## ordered Sc0.5In0.5N (space group #129)
DFT-r2SCAN results
harmonic mean of the directional hole effective masses: 0.508 m_e

## Al2YScN4 (space group #160)
RPBE results
harmonic mean of the directional hole effective masses: 0.409 m_e

## ceria (CeO2), -0.75% isotropic strain within the (001) plane
DFT-PBEsol results
remark: doubtful
harmonic mean of the directional hole effective masses: 1.336 m_e

## YLaO3 (space group #156), P = 6 GPa
WC results
remark: doubtful
harmonic mean of the directional hole effective masses: 1.094 m_e

## CuAu-ordered In0.5Ga0.5P (space group #115), -1% isotropic strain within the (001) plane
AM05 results
harmonic mean of the directional hole effective masses: 0.172 m_e
energy relative to the unstrained structure: 1.647 meV/atom
average in-plane stress (tensile positive): -1.145 GPa

## Li2CN2 (space group I4/mmm), +2% uniaxial strain along [001]
DFT-r2SCAN results
harmonic mean of the directional hole effective masses: 1.135 m_e
energy relative to the unstrained structure: 1.831 meV/atom
uniaxial tensile stress (negative in compression): 2.109 GPa

## rhombohedral NaN3
DFT-PBEsol results
harmonic mean of the directional hole effective masses: 2.231 m_e
single-crystal elastic constant C11: 34.85 GPa
single-crystal elastic constant C12: 12.67 GPa
single-crystal elastic constant C13: 20.45 GPa
single-crystal elastic constant C33: 95.12 GPa

## matlockite-type BaFCl
DFT-PBE results
harmonic mean of the directional hole effective masses: 1.658 m_e

## 3C-SiC (space group F-43m), -1.2% biaxial strain in the (001) plane
revTPSS results
remark: doubtful
harmonic mean of the directional hole effective masses: 0.493 m_e
experimental value: unstrained SiC (3C, F-43m): hole mass 0.45 m_e

## NaNO2 (space group Imm2), +1% biaxial strain in the (010) plane
DFT-r2SCAN results
remark: doubtful
harmonic mean of the directional hole effective masses: 8.750 m_e

## cubic BN
GLLB-SC results
harmonic mean of the directional hole effective masses: 0.387 m_e

## frankdicksonite (BaF2), P = 2.5 GPa
PBEsol+D3(BJ) results
remark: doubtful
harmonic mean of the directional hole effective masses: 3.132 m_e

## GaScYN3 (space group #156)
DFT-PBE results
harmonic mean of the directional hole effective masses: 0.635 m_e

## AlGaInP3 (space group #44)
MS2 results
harmonic mean of the directional hole effective masses: 0.279 m_e

## Cu3Al2RhO6 (space group C2/m)
DFT-PBEsol results
remark: doubtful
harmonic mean of the directional hole effective masses: 0.993 m_e

## NaCl-type SrO, +0.75% isotropic strain within the (001) plane
DFT-PBEsol results
harmonic mean of the directional hole effective masses: 0.822 m_e
energy relative to the unstrained structure: 1.118 meV/atom
average in-plane stress (tensile positive): 1.468 GPa

## B1 SrTe, biaxially strained by +2.4% in the (110) plane, cell otherwise fixed
GLLB-SC results
harmonic mean of the directional hole effective masses: 0.434 m_e

## ordered Mg0.5Hg0.5S (space group #115), uniaxial strain ε = -3% along [001]
revPBE results
harmonic mean of the directional hole effective masses: 0.397 m_e

## cubic BAs, biaxially strained by +2.4% in the (111) plane, cell otherwise fixed
DFT-PBEsol results
harmonic mean of the directional hole effective masses: 0.246 m_e
energy relative to the unstrained structure: 16.82 meV/atom
average in-plane stress (tensile positive): 8.195 GPa

## rocksalt BaS, +2% isotropic strain within the (001) plane
DFT-PBEsol results
harmonic mean of the directional hole effective masses: 0.543 m_e
Voigt–Reuss–Hill shear modulus: 24.93 GPa
modulus of elasticity (Hill average): 61.85 GPa
energy relative to the unstrained structure: 7.877 meV/atom
average in-plane stress (tensile positive): 2.038 GPa

## AgCs2SbCl6 double perovskite, +2.4% isotropic strain within the (111) plane
GLLB-SC results
harmonic mean of the directional hole effective masses: 0.487 m_e

## half-Heusler TiPdSn (space group F-43m)
DFT-PBEsol results
harmonic mean of the directional hole effective masses: 0.925 m_e

## HgNa2O2 (space group #139), -3% isotropic strain within the (001) plane
PBE+D3 results
remark: doubtful
harmonic mean of the directional hole effective masses: 1.866 m_e

## Cd3S2Se (space group #119)
PBEsol+D3(BJ) results
harmonic mean of the directional hole effective masses: 0.220 m_e

## ZrSiC2 (space group #186)
DFT-PBEsol results
harmonic mean of the directional hole effective masses: 0.705 m_e

## rock-salt MgS (space group Fm-3m)
DFT (LDA) results
harmonic mean of the directional hole effective masses: 0.478 m_e

## zinc-blende BeSe (space group F-43m), -2.25% biaxial strain in the (001) plane
DFT-PBE results
harmonic mean of the directional hole effective masses: 0.351 m_e

## hexagonal La2O2S (space group P-3m1), +2.4% biaxial strain in the (0001) plane, other dimensions held
PBE+D3(BJ) results
harmonic mean of the directional hole effective masses: 1.843 m_e
energy relative to the unstrained structure: 16.22 meV/atom
average in-plane stress (tensile positive): 5.122 GPa

## La2O2Se (space group P-3m1), +1.5% uniaxial strain along [0001]
DFT-PBEsol results
harmonic mean of the directional hole effective masses: 0.901 m_e
energy relative to the unstrained structure: 1.725 meV/atom
uniaxial tensile stress (negative in compression): 1.912 GPa

## B3 ZnO, P = 3 GPa
DFT-PBE results
harmonic mean of the directional hole effective masses: 0.391 m_e
experimental value: ZnO (P63mc) at ambient pressure: hole mass 0.59 m_e (overall value)

## rocksalt LiCl, biaxially strained by +3.6% in the (001) plane, cell otherwise fixed
DFT-r2SCAN results
remark: doubtful
harmonic mean of the directional hole effective masses: 1.188 m_e

## CdCaC2O6 (space group #148)
DFT-PBEsol results
harmonic mean of the directional hole effective masses: 1.959 m_e
Voigt–Reuss–Hill shear modulus: 33.13 GPa
modulus of elasticity (Hill average): 88.62 GPa
single-crystal elastic constant C11: 169.7 GPa
single-crystal elastic constant C12: 81.65 GPa